DFT results

| formula | symmetry | case | theory | work function φ [eV] |
|---|---|---|---|---|
| Fe2NiGa | F-43m | (111) surface, ending in Fe over Ga | DFT (r2SCAN) | 3.69 |
| Pd5Mn(10-11) slab | P-62m | terminated by Pd over Pd, Pd, Pd and Pd | DFT (r2SCAN) | 4.79 |
| C14 Os2Zr(0001) slab | - | terminated by a half layer of Os over Zr | DFT (r2SCAN) | 3.28 |
| Co4Ga | I4/m | (110) surface, ending in half a plane of Ga over Co | DFT (r2SCAN) | 4.52 |
| pentacopper silicide (Cu5Si) | P-62m | (10-10) face, terminated by a half layer of CuSi over 2 Cu | DFT (r2SCAN) | 4.71 |
| Ni2Ti4O(100) slab | Fd-3m | terminated by Ti2O2 over 2 Ni | DFT (r2SCAN) | 3.40 |
| Zn13Ba(100) slab | Fm-3c | terminated by Ba over 2 Zn | DFT (r2SCAN) | 2.15 |
| GaMn5Se8(110) slab | F-43m | terminated by MnSe2 over MnSe2 | DFT (r2SCAN) | 5.46 |
| Cu3AsSe2S2(101) slab | C2 | terminated by Cu3AsSe2S2 over Cu3AsSe2S2 | DFT (r2SCAN) | 5.43 |
| Ta6Mo5Mn | Immm | (001) surface, ending in Ta2Mo2 over Ta2MoMn | DFT (r2SCAN) | 4.70 |
| IrMnCaGe2(001) slab | I-4m2 | terminated by Ge over MnIr | DFT (r2SCAN) | 4.65 |
| BaMg2Sn2 | P4/nmm | (001) surface, ending in Mg over 2 Sn | DFT (r2SCAN) | 2.71 |
| ErNi4Au | F-43m | (110) surface, ending in ErNi2Au over 2 Ni | DFT (r2SCAN) | 3.82 |
| Bi3La5(0001) slab | P63/mcm | terminated by a half layer of La over La3Bi3 | r2SCAN+rVV10 | 2.50 |
| PtBaSb(10-11) slab | P-6m2 | terminated by Pt over Ba | r2SCAN+rVV10 | 3.47 |
| RuScGe(11-21) slab | P-62m | terminated by 2 Ge over 2 Sc | DFT (r2SCAN) | 4.06 |
| Sc4As3Te(10-11) slab | P63/mmc | terminated by Te over Sc, Sc, As, ScAs, Te, As and Sc | DFT (r2SCAN) | 4.04 |
| B1 cadmium(II) oxide(111) slab | - | terminated by a half layer of O over Cd | DFT (r2SCAN) | 6.35 |
| GaAuCa(100) slab | Pnma | terminated by a half layer of Ca over Ga | DFT (r2SCAN) | 3.23 |
| AlCr2VB4(001) slab | Pmmm | terminated by Al over Cr | DFT (r2SCAN) | 3.64 |
| GaMg4Sr(010) slab | Cmcm | terminated by Mg over Sr | DFT (r2SCAN) | 3.10 |
| Al2CuMg(001) slab | Cmcm | terminated by MgCu over Al | DFT (r2SCAN) | 3.71 |
| Sc5SiS4(100) slab | I4/m | terminated by ScS over ScSi | DFT (r2SCAN) | 3.24 |
| AlNd2Ge6(110) slab | C2/m | terminated by 2 Ge over Ge | DFT (r2SCAN) | 4.12 |
| Ag3Sn | Fm-3m | (111) surface, ending in Sn over Ag | DFT (r2SCAN) | 4.56 |
| GaMgN(001) slab | P4/nmm | terminated by Mg over N | DFT (r2SCAN) | 2.64 |
| YCu7O12 | Im-3 | (100) surface, ending in 2 O over 2 O and 4 Cu | DFT (r2SCAN) | 6.64 |
| Zr5Si2Te | I4/mcm | (101) surface, ending in Zr over Zr and Zr | DFT (r2SCAN) | 3.38 |
| AlY(001) slab | Cmcm | terminated by AlY over AlY | DFT (r2SCAN) | 3.48 |
| MnZrSi2(011) slab | Immm | terminated by Si over Mn | DFT (r2SCAN) | 4.45 |
| Sr4RhO6 | R-3c | (02-21) surface, ending in O over O, Sr2O (out of Sr2O2) and O | DFT (r2SCAN) | 3.85 |
| IrSc3O(130) slab | Cmcm | terminated by Ir over Sc | DFT (r2SCAN) | 3.59 |